First-principles data

With r²SCAN, we obtain for Ti2RuSi (Cm) a maximum local magnetic moment of 0.22 μB, a volume magnetization μ0M of 0.01 T and an absolute value of the spin polarization at EF of 2 %. Calculations on the (0 1 1) facet of LiNd2RuO6 (P2_1/c) with r²SCAN (remark: may be polar) yield a surface formation energy of 1.25 J m-2. With r²SCAN, we obtain for Sr2YSnN3 (P21/m) a formation enthalpy of -1.05 eV atom⁻¹. With r2SCAN+rVV10, we obtain for MnZr3N5 (C2/m) a formation enthalpy of -1.57 eV atom⁻¹. Calculations on Gd2MgO4 (P6_3/mmc) with r²SCAN yield a formation enthalpy of -3.41 eV atom⁻¹. With r²SCAN, we obtain for Y2Ga3 (Immm) a mean atomic volume of 21.6 A^3/atom. With r²SCAN, we obtain for FeB3 (P21/m) a mean atomic volume of 7.3 A^3/atom. With r²SCAN, we obtain for the (1 1 0) facet of La10ThCoNiSb11 (P1) a surface formation energy of 0.84 J m-2.